First-principles data

gamma2-Mn5Al8 [R3m], (02-21) surface; r²SCAN; γ_surf: 1.5 J/m2
InN, (20-21) surface; r²SCAN; γ_surf: 1.7 J/m2
Na2Sr2Cd15 [R-3m], (0001) surface; r²SCAN (remark: perhaps lowered by a distortion); γ_surf: 0.6 J/m2
Mg3Ir2P2 [C2/m], (40-1) surface; r²SCAN; γ_surf: 0.7 J/m2
Ca3BiN [P63/mmc], (11-20) surface; r2SCAN+rVV10; γ_surf: 1.1 J/m2
Ho2FeAl3 [R-3m], (20-25) surface; r2SCAN+rVV10; γ_surf: 1.7 J/m2
RbH2I3O9 [P1], (01-1) surface; r2SCAN+rVV10; γ_surf: 0.4 J/m2
V5Ge2B [I4/mcm], (001) surface; r²SCAN; γ_surf: 2.0 J/m2
Ca2V2O7 [P-1], (102) surface; r²SCAN; γ_surf: 0.6 J/m2
Ca3Sn5 [Cmcm], (221) surface; r²SCAN; γ_surf: 0.5 J/m2
Hg8Bi [P-1], (111) surface; r2SCAN+rVV10; γ_surf: 0.4 J/m2
Mg3SbN [Pm-3m], (310) surface; r²SCAN; γ_surf: 1.1 J/m2
Sc4GaO [Cmcm], (100) surface; r²SCAN (remark: perhaps lowered by a distortion); γ_surf: 1.2 J/m2
TiGeO4 [Cmmm], (110) surface; r²SCAN; γ_surf: 1.1 J/m2
HoCrTeO6 [P-31c], (10-12) surface; r2SCAN+U+rVV10; γ_surf: 1.6 J/m2
Ag2TeS3 [Cc], (11-1) surface; r2SCAN+rVV10; γ_surf: 0.4 J/m2
CdZn3S4 [P-43m], (110) surface; r²SCAN; γ_surf: 0.5 J/m2
NbMoB [Cmcm], (041) surface; r²SCAN; γ_surf: 3.3 J/m2
Fe3Rh [P4/mmm], (211) surface; r²SCAN; γ_surf: 2.6 J/m2
Ca2Ga2S5 [Pbca], (100) surface; r²SCAN; γ_surf: 0.5 J/m2
Sc2PtGe [P21/m], (012) surface; r²SCAN; γ_surf: 1.2 J/m2
Co7Al3 [C2/m], (31-2) surface; r²SCAN; γ_surf: 2.2 J/m2
Sc2Hf3Ge4 [P21/c], (30-2) surface; r²SCAN; γ_surf: 1.7 J/m2
InAlSb2 [I-42d], (102) surface; r²SCAN; γ_surf: 0.5 J/m2